Calculated properties

GGA-PBEsol gives HfO12Si3Zr2 (space group P2, monoclinic) a volume of 16 Å³/atom.

GGA-PBEsol predicts that the (100) surface of TiWO5 (space group Pmn21) (7.6 Å film) has a calculated smallest direct gap of 2.335 eV.

GGA-PBEsol gives RuFe2Ni (space group P4/mmm) a lowest optical phonon at the zone centre (negative if imaginary) of 173.1 cm⁻¹.

PET-OMat-S (machine-learned potential) gives CCoIr3 (space group P4/mmm, tetragonal) a volume of 13 Å³/atom.

rigid-ion Morse (force field) predicts that Mg2O5SiZn (space group Cmme, orthorhombic) (remark: doubtful: the cell and its end members may not have kept one structure) has an energy of mixing from Zn3SiO5 and Mg3SiO5 in the P4/nmm structure of 7.258 meV/atom.

mBJ gives alpha-quartz silicon(IV) oxide a calculated band gap of 8.4 eV. In the lab, it shows a band gap of 8.9 eV (hexagonal, direct).

GGA-PBE gives a neutral C vacancy (V_C) in CHfNZr (space group P4/mmm, tetragonal) (32-atom host supercell, chemical potentials taken from the elemental phases) (remark: doubtful: it includes the strain energy of another functional's geometry) a defect formation energy of 1.6 eV.

LDA predicts that beta-brass (CuZn) (remark: doubtful: it includes the strain energy of another functional's geometry) has an energy of formation of -0.1 eV/atom. Experiment gives it a formation enthalpy of -23 kJ/mol.

rev-vdW-DF2 predicts that Pt-site In (In_Pt) in Pt2Se6Sn (space group P-3m1, trigonal) (25% In doping) has a density of states within about 0.4 eV of the Fermi level of 0.319 states/eV per atom.

GGA-PBEsol gives NiPdSi2 (space group Pmn2_1, orthorhombic) a lattice constant a of 3.386 Å, a lattice constant b of 5.370 Å, a lattice constant c of 5.832 Å, a density of 6.931 g/cm³, a mean distance to the nearest neighbour of 2.333 Å and a shortest distance between two atoms of 2.333 Å.

MACE-MPA-0 (machine-learned potential) gives Zn2SSe (space group Cm) an energy of formation of -0.8 eV/atom.

GGA-PBEsol gives Zr-site Hf (Hf_Zr) in N3TiZr2 (space group P-3m1, trigonal) (1 out of 8) (remark: doubtful) a substitution energy of 0.0 eV.

GGA-PBE gives the (010) surface of CuAl3 (space group R-3m) (7.0 Å film) a work function of 4.1 eV.

LDA gives S-site N (N_S) in wurtzite zinc monosulfide (space group P6_3mc, hexagonal) (1 out of 18) (remark: doubtful: it includes the strain energy of another functional's geometry) a substitution energy of 2.8 eV.

GGA-PBEsol predicts that a two-dimensional (2D) nanosheet of Hf3S4Se4Sn has an energy of mixing from HfSSe and SnSSe as such sheets of 37.45 meV/atom.

PBEsol+D3 gives a two-dimensional (2D) nanosheet of BiS3Sb (space group Cm, monoclinic) (thickness of 2 layers) (remark: doubtful) an ionization energy of 5.8 eV.

GGA-PBEsol gives the (0001) surface of SnO2 (space group P3121) (10.4 Å film) a surface energy of 0.6 J/m2.

revTPSS gives a neutral Mn vacancy (V_Mn) in pyrochlore In2Mn2O7 (44-atom host supercell, chemical potentials taken from the elemental phases) (remark: doubtful: it includes the strain energy of another functional's geometry) a defect formation energy of 10.9 eV.

GGA-PBEsol gives N-site O (O_N) (next to 3 Nb and 3 Ta) in N4Nb3Ta (space group P-6m2, hexagonal) (1 out of 16) a substitution energy of -0.5 eV.

PBE+rVV10L predicts that the neutral N self-interstitial (N_i) in layered hexagonal aluminium nitride (48-atom host supercell, Al-rich regime) (remark: doubtful: it includes the strain energy of another functional's geometry) has a defect formation energy of 7.3 eV.

PBE+D3(BJ) gives a sheet of HfTe3 (space group P21/m) (1 layer) a mean distance to the nearest neighbour of 2.886 Å, a height between the outermost atoms of 6.693 Å, a lattice constant a of 3.886 Å and a lattice constant b of 5.861 Å.

GGA-PBE predicts that a Cd3Mg(111) slab (space group Pm-3m, cubic) (thickness t = 7.7 Å) has a mean distance to the nearest neighbour of 3.148 Å, a distance between the film's outermost nuclei of 5.544 Å and a shortest distance between two atoms of 3.144 Å.

PBE+D3(BJ) gives a two-dimensional (2D) nanosheet of 1T-stannic sulfide (thickness of 2 layers) a cleavage energy of 0.3 J/m2.

PBEsol+D3(BJ) predicts that an Al2InNP2(11-20) slab (space group P3m1, trigonal) (thickness t = 5.6 Å) has an electron affinity of 4.5 eV.

PET-OMat-S (machine-learned potential) predicts that a β-elemental tin(100) slab (thickness t = 11.9 Å) has a surface energy of 0.4 J/m2. As measured, Sn (I41/amd) has a mean surface energy of 0.685 J/m² (at the melting point).

SevenNet-0 (machine-learned potential) gives a neutral Ba vacancy (V_Ba) in PbFCl-type BaBrF (24-atom host supercell, chemical potentials taken from the elemental phases) a defect formation energy of 8.0 eV.

GGA-PBE gives a neutral H interstitial defect (H_i) in GeO4Si (space group Pc, monoclinic) (24-site supercell) a largest shift of a host atom of 0.304 Å.

PET-OMAD-S (machine-learned potential) gives La2BiGaBr3 (space group P4/mmm) a shear modulus (Hill average) of 15.42 GPa, a Young's modulus (Hill average) of 41.34 GPa, a highest zone-centre vibration of the computed cell of 161.8 cm⁻¹ and a Poisson's ratio (Hill average) of 0.340.

GGA-PBEsol predicts that the (010) surface of HfTiN2 (space group C2/m) (9.3 Å film) has a mean distance to the nearest neighbour of 2.081 Å, a distance between the film's outermost nuclei of 7.619 Å and a shortest distance between two atoms of 2.003 Å.

GGA-PBEsol predicts that a CoFe3NiPd(010) slab (space group Amm2, orthorhombic) (thickness t = 3.7 Å) has a net moment of 2.0 μB/atom.

LAK gives the neutral Ga self-interstitial (Ga_i) in Al2As3Ga (space group I-4m2, tetragonal) (30-atom host supercell, chemical potentials taken from the elemental phases) (remark: doubtful: it includes the strain energy of another functional's geometry) a defect formation energy of 4.2 eV.

PET-MAD-S 1.6 (machine-learned potential) predicts that MoN2Nb (space group P3m1, trigonal) has a volume of 10 Å³/atom.